| crystal | symmetry | system | functional | remark | perpendicular strain ε_⊥ along the (0001) normal [%] |
|---|---|---|---|---|---|
| Ti3CrMo2N6 | P-6 | biaxially strained by -0.75% in the (0001) plane | GGA-PBEsol | - | 0.373 |
| Li2TaSbO6 | R3 | biaxially strained by +1% in the (0001) plane | DFT-LDA | - | -0.684 |
| In3GaSe2S2 | P3m1 | +3% biaxial strain in the (0001) plane | PBE+D3(BJ) | - | -2.313 |
| ScMg2Se3F | P-6m2 | biaxially strained by -1.5% in the (0001) plane | GGA-PBEsol | - | 0.905 |
| CoNi4Cu5 | P-6m2 | biaxially strained by -1.5% in the (0001) plane | GGA-PBEsol | - | 0.939 |
| SnMoSe4 | P-6m2 | -3% biaxial strain in the (0001) plane | rev-vdW-DF2 | - | 4.626 |
| WNb3S8 | P-6m2 | +1% biaxial strain in the (0001) plane | PBE+D3(BJ) | - | -0.298 |
| YLuAl2O6 | P-3m1 | biaxially strained by +1% in the (0001) plane | GGA-PBE | - | -1.019 |
| YSc3InN5 | R3m | biaxially strained by +1.2% in the (0001) plane | GGA-PBEsol | - | -0.624 |
| ordered MoS1.5Te0.5 | P3m1 | biaxially strained by -4.5% in the (0001) plane | r²SCAN+D3(BJ) | - | 1.882 |
| FeNi2TeO6 | R3 | biaxially strained by -1% in the (0001) plane | GGA-PBE | not the ground state | 1.029 |
| TaNbC2 | P-6m2 | -1.6% biaxial strain in the (0001) plane | DFT-LDA | - | 0.701 |
| Sn2Si4C5Ge | P3m1 | biaxially strained by -2% in the (0001) plane | rev-vdW-DF2 | - | 0.280 |
| Ti4VCN4 | R3m | biaxially strained by +0.75% in the (0001) plane | GGA-PBE | - | -0.491 |
| TiZrS4 | P-3m1 | -2.4% biaxial strain in the (0001) plane | r²SCAN+D3(BJ) | - | 0.998 |
| ordered Mg0.25Cd0.25Zn0.5S | P3m1 | biaxially strained by +1.5% in the (0001) plane | r2SCAN meta-GGA | - | -1.086 |
| ordered Cd0.5Mg0.5CS3 | R-3 | biaxially strained by +0.5% in the (0001) plane | r2SCAN meta-GGA | - | -0.568 |
| CeYCo6B4 | P6/mmm | -1.5% biaxial strain in the (0001) plane | GGA-PBEsol | - | 1.523 |
| NiFe | R-3m | biaxially strained by +0.5% in the (0001) plane | GGA-PBEsol | - | -0.253 |
| Ti5Si3C | P6_3/mcm | biaxially strained by +1% in the (0001) plane | GGA-PBEsol | - | -0.518 |
| CdHgZn2S4 | P3m1 | +1% biaxial strain in the (0001) plane | r2SCAN meta-GGA | - | -0.700 |
| Hg2AsI | R3m | biaxially strained by +0.8% in the (0001) plane | GGA-PBEsol | - | -0.463 |
| CdHgZnS3 | P3m1 | biaxially strained by -3.6% in the (0001) plane | GGA-PBEsol | - | 3.048 |
| CdSiAs2 | R3m | -1.2% biaxial strain in the (0001) plane | GGA-PBEsol | - | 0.845 |